{"formula": "(-111) face of bare monoclinic ZrO2", "case": "ordered monolayer of the carboxylic acid C13H10O2 (R-COOH → RCOO* + H*, R = biphenyl-4-yl, H* on a surface anion), 4.51 molecules per nm², 2 per cell", "xc": "optB88-vdW on rev-vdW-DF2 geometries", "remark": "not checked against measurements", "energy of reaction per attached molecule starting from the unfunctionalised substrate and the gas (negative if downhill) [eV]": -2.94}
{"formula": "unpassivated (110) face of rutile-structured SnO2", "case": "ordered monolayer of the thiol C7H8S (R-SH → RS* + H*, R = benzyl, H* on a surface anion), 3.11 molecules per nm², 2 per cell", "xc": "r2SCAN+rVV10 on rev-vdW-DF2 geometries", "remark": "not checked against measurements; sensitive to the slab's thickness", "energy of reaction per attached molecule starting from the unfunctionalised substrate and the gas (negative if downhill) [eV]": -2.39}
{"formula": "clean α-Al2O3(1-102) surface", "case": "ordered monolayer of the phosphonic acid C8H19O3P (R-PO(OH)2 → RPO3H* + H*, R = octyl, H* on a surface anion), 2.74 molecules per nm², 2 per cell", "xc": "rev-vdW-DF2", "remark": "not checked against measurements; protons moved, so the layer isn't quite the equation's product", "energy of reaction per attached molecule starting from the unfunctionalised substrate and the gas (negative if downhill) [eV]": -4.52, "reaction energy per unit area relative to the uncoated surface and gas-phase molecules (negative = favorable) [eV/nm²]": -12.4}
{"formula": "bare W(110)", "case": "ordered monolayer of the phosphonic acid C11H26NO3P (R-PO(OH)2 → RPO3H* + ½ H2, R = 11-aminoundecyl), 4.04 molecules per nm², 2 per cell", "xc": "rev-vdW-DF2", "remark": "not checked against measurements", "energy of reaction per attached molecule starting from the unfunctionalised substrate and the gas (negative if downhill) [eV]": -3.63, "reaction energy per unit area relative to the uncoated surface and gas-phase molecules (negative = favorable) [eV/nm²]": -14.7, "substrate work function before coating [eV]": 5.12}
{"formula": "unpassivated (110) face of rutile-structured TiO2", "case": "ordered monolayer of the phosphonic acid C11H25O4P (R-PO(OH)2 → RPO3H* + H*, R = 11-hydroxyundecyl, H* on a surface anion), 5.23 molecules per nm², 2 per cell", "xc": "optB88-vdW on rev-vdW-DF2 geometries", "remark": "not checked against measurements; sensitive to the slab's thickness; not every molecule is bonded to the surface; protons moved, so the layer isn't quite the equation's product", "energy of reaction per attached molecule starting from the unfunctionalised substrate and the gas (negative if downhill) [eV]": -3.38}
{"formula": "bare tetragonal SrTiO3(001), TiO2-ended", "case": "ordered monolayer of the sulfonic acid C6H6O3S (R-SO3H → RSO3* + H*, R = phenyl, H* on a surface anion), 4.95 molecules per nm², 3 per cell", "xc": "optB88-vdW on rev-vdW-DF2 geometries", "remark": "not checked against measurements", "energy of reaction per attached molecule starting from the unfunctionalised substrate and the gas (negative if downhill) [eV]": -2.45}
{"formula": "pristine Ta(110)", "case": "ordered monolayer of the alkyne C10H18 (R-C≡CH → RCC* + ½ H2, R = octyl), 5.21 molecules per nm², 2 per cell", "xc": "rev-vdW-DF2", "remark": "not checked against measurements", "energy of reaction per attached molecule starting from the unfunctionalised substrate and the gas (negative if downhill) [eV]": -4.34, "reaction energy per unit area relative to the uncoated surface and gas-phase molecules (negative = favorable) [eV/nm²]": -22.6, "substrate work function before coating [eV]": 5.00}
{"formula": "pristine Ni(111)", "case": "ordered monolayer of the sulfonic acid C6H6O3S (R-SO3H → RSO3* + ½ H2, R = phenyl), 3.85 molecules per nm², 2 per cell", "xc": "BEEF-vdW on rev-vdW-DF2 geometries", "remark": "not checked against measurements", "energy of reaction per attached molecule starting from the unfunctionalised substrate and the gas (negative if downhill) [eV]": -0.96, "substrate work function before coating [eV]": 5.28}
{"formula": "bare ZnO(10-10) in the wurtzite structure", "case": "ordered monolayer of the sulfonic acid C8H18O3S (R-SO3H → RSO3* + H*, R = octyl, H* on a surface anion), 2.98 molecules per nm², 1 per cell", "xc": "optB88-vdW on rev-vdW-DF2 geometries", "remark": "not checked against measurements", "energy of reaction per attached molecule starting from the unfunctionalised substrate and the gas (negative if downhill) [eV]": -3.76}
{"formula": "bare AlN(10-10)", "case": "ordered monolayer of the alcohol C18H38O (R-OH → RO* + H*, R = octadecyl, H* on a surface anion), 4.32 molecules per nm², 2 per cell", "xc": "rev-vdW-DF2", "remark": "not checked against measurements", "energy of reaction per attached molecule starting from the unfunctionalised substrate and the gas (negative if downhill) [eV]": -4.57, "reaction energy per unit area relative to the uncoated surface and gas-phase molecules (negative = favorable) [eV/nm²]": -19.7}
{"formula": "bare tetragonal W2N(001), of the β-Mo2N type", "case": "ordered monolayer of the phosphonic acid C12H27O3P (R-PO(OH)2 → RPO3H* + ½ H2, R = dodecyl), 3.64 molecules per nm², 2 per cell", "xc": "rev-vdW-DF2", "remark": "not checked against measurements; the uncoated surface has a lower, rebuilt form", "energy of reaction per attached molecule starting from the unfunctionalised substrate and the gas (negative if downhill) [eV]": -4.37, "reaction energy per unit area relative to the uncoated surface and gas-phase molecules (negative = favorable) [eV/nm²]": -15.9}
{"formula": "pristine Ag(111)", "case": "ordered monolayer of the thiol C11H24OS (R-SH → RS* + ½ H2, R = 11-hydroxyundecyl), 3.97 molecules per nm², 2 per cell", "xc": "r2SCAN+rVV10 on rev-vdW-DF2 geometries", "remark": "not checked against measurements; without the metal adatoms that real thiolates bind", "energy of reaction per attached molecule starting from the unfunctionalised substrate and the gas (negative if downhill) [eV]": -1.84}